{"compound": "Ca3P2", "space_group": "P-3m1", "method": "r2SCAN + SOC", "valence-band spin-splitting energy [meV]": 0.00, "spin-splitting coefficient αVB [eV Å]": 0.00, "spin splitting of the conduction band [meV]": 0.00, "conduction-band spin-splitting coefficient α [eV Å]": 0.00}
{"compound": "K2Hg(SO4)2", "space_group": "R-3m", "method": "r2SCAN + SOC", "valence-band spin-splitting energy [meV]": 0.00, "spin-splitting coefficient αVB [eV Å]": 0.00, "spin splitting of the conduction band [meV]": 0.00, "conduction-band spin-splitting coefficient α [eV Å]": 0.00}